Computed values

Within HSE06, Hf substituting for La in LaAl3O6 in C2/c (1 in 4) is found to have an energy of substitution of 3.42 eV.